First-principles data

Experiment gives unstrained MnAl12 (1/0 cubic approximant, Im-3) a = 7.5 Å. r2SCAN predicts that MnAl12 (Im-3) (-1.5% uniaxial strain along [111]) has a length of lattice vector a of 7.384 Å, a density ρ of 3.125 g/cc, an average nearest-neighbor distance of 2.633 Å, a minimum first-shell coordination distance d_min of Al of 2.620 Å, a maximum first-shell bond length around aluminum of 2.881 Å and an average strain perpendicular to the loading direction of 0.300 %.
HSE06 gives Cs2CoSeSF (Cm) (-1% strain applied along the [11-20] axis) a calculated band-gap energy of 2.00 eV.
LDA gives copper indium bismuth selenide (CuIn2BiSe2) (I-4m2) an atomic volume of 28.0 Å³/atom.
r2SCAN+D3(BJ) gives BiSF (P63mc) (in the BiSeF lattice) a Debye temperature from elastic constants of 164.4 K.
r2SCAN gives intermetallic Ti3Mo2Cu (P4/mmm) a length of lattice vector a of 3.176 Å, a unit-cell edge length c of 9.114 Å, a density ρ of 7.209 g/cc and an average nearest-neighbor distance of 2.685 Å.
In the lab, unstrained BP (zincblende, F-43m) shows an electron mass of 0.67 m_e (300 K). PBEsol gives wurtzite boron phosphide (+2.25% [1-100]/[11-20] shear strain) (remark: doubtful) a m_e* of 0.31 m_e.
r2SCAN gives InGeTe3 (R-3) ((0001) biaxial strain, ε_∥ = -4.5%, ε_⊥ = 0) a calculated min. direct gap of 0.294 eV.
vdW-DF-C09 gives intermetallic Sc3Pd2Zn3Ga (P-6) (remark: doubtful) an electronic DOS in a window of about ±0.2 eV centered on the Fermi energy of 0.610 states/eV per atom.
HSE06+D3(BJ) gives Re3S2Se2Te2 (P3m1) an electronic DOS in a window of about ±0.2 eV centered on the Fermi energy of 0.382 states/eV per atom.
LDA gives uranium cobalt carbide (U2CoC2) (I4/mmm) a heat of formation of -0.14 eV atom⁻¹.
WC gives calcium hafnium sulfide (Ca6HfS8) (Fm-3m) (-3% strain applied along the [111] axis) a calculated min. direct gap of 1.973 eV.
PBEsol gives CaRuFeP2 (I-4m2) a heat of formation of -0.93 eV atom⁻¹.
PBEsol gives copper manganese titanium sulfide (Cu2MnTiS4) (Fmm2) a density ρ of 4.032 g/cc, an average nearest-neighbor distance of 2.277 Å, a length of lattice vector a of 7.506 Å, a unit-cell parameter b of 7.511 Å, a unit-cell edge length c of 10.46 Å and a ⟨d_NN⟩ (Ti site, 4-fold coordination) of 2.287 Å.
mTASK gives Ag5Te2Cl (C2/m) a calculated band-gap energy of 2.33 eV.
M06-SX predicts that ZnSnAsP (I212121) has a calculated min. direct gap of 1.313 eV.
PBEsol+SOC predicts that intermetallic RhNi2Pt2 (C2/m) has a total magnetic moment per atom of 0.40 μB per atom.
PET-OMat-S (machine-learned potential) predicts that intermetallic CaFe5 (P6/mmm) has a c44 of 58.77 GPa, a ν_H of 0.235, a longitudinal wave speed c_L in a polycrystal of 5.067 km/s, a polycrystalline shear wave velocity of 2.981 km/s and a Debye temperature from elastic constants of 402.1 K.
PBEsol predicts that silver copper oxide (AgCu2O4) (P2/m) has a density ρ of 5.847 g/cc and an average nearest-neighbor distance of 1.872 Å.
r2SCAN predicts that cesium copper gold arsenide (Cs4CuAuAs2) (C2/m) (in the Cs4CuAgAs2 lattice) has a calculated min. direct gap of 1.242 eV.
PBEsol+DMFT predicts that iron indium fluoride (FeInF6) (R-3m) (remark: not the ground state) has a max. long-lived d moment (PM state) of 4.777 Bohr magnetons and a max. d-shell μ_inst of 4.798 Bohr magnetons.
HSE06+D3 predicts that POCl3 (Pmn21) has a calculated min. direct gap of 6.497 eV.
MACE-MPA-0 (machine-learned potential) gives intermetallic Au4AgGa (Cmmm) (in the Au4CuGa lattice) a compression modulus of 163 GPa.
PBEsol gives hematophanite (Pb4Fe3O8Cl) a total magnetic moment per atom of 0.71 μB per atom.
r2SCAN predicts that sodium cobalt rhodium fluoride (NaCoRhF6) (P312) (in the AgCoRhF6 lattice) has an average nearest-neighbor distance of 2.053 Å and a ⟨d_NN⟩ (Na site, 6-fold coordination) of 2.407 Å.